First-principles data

AgCuGa₂O₄ in #187 was studied in r2SCAN+SOC (remark: The undoped crystal's own electrons and holes change the coefficient by 10 μV/K or more up to 10¹⁹ per cm³ at 600 K and up to 10²⁰ at 900 K, and the second set's often at heavier doping and lower temperature too. Those values, of which some even have their sign reversed, hang on the gap, and on giving electrons and holes the same relaxation time. r2SCAN usually makes a gap too narrow. HSE06 gives these bands a gap of 1.64 eV), where its undoped Seebeck coefficient at 300 K in the density-of-states scattering model equals -965 μV K⁻¹.
Hf₂TiS₆ in #12 was studied in r2SCAN+SOC (remark: The undoped crystal's own electrons and holes change the coefficient by 10 μV/K or more up to 10¹⁸ per cm³ at 600 K and up to 10¹⁹ at 900 K, and the second set's often at heavier doping and lower temperature too. Those values hang on the gap, and on giving electrons and holes the same relaxation time. r2SCAN usually makes a gap too narrow. HSE06 gives these bands a gap of 1.28 eV), where its undoped Seebeck coefficient at 300 K in the density-of-states scattering model equals 201 μV K⁻¹.
Within r2SCAN+SOC, BaSb₂ in #11 (remark: The undoped crystal's own electrons and holes change the coefficient by 10 μV/K or more up to 10²⁰ per cm³ at 300 K, up to 10²⁰ at 600 K and up to 10²⁰ at 900 K, and the second set's often at heavier doping and lower temperature too. Those values, of which some even have their sign reversed, hang on the overlap, and on giving electrons and holes the same relaxation time. r2SCAN can close a real gap) is found to have an undoped Seebeck coefficient at 300 K in the density-of-states scattering model of 12 μV K⁻¹.
Within HSE06+SOC, CaBi₂O₅ in #63 is found to have an undoped Seebeck coefficient at 300 K in the density-of-states scattering model of 6 μV K⁻¹, an undoped Seebeck coefficient at 600 K in the density-of-states scattering model of 6 μV K⁻¹ and an undoped Seebeck coefficient at 900 K in the density-of-states scattering model of 5 μV K⁻¹.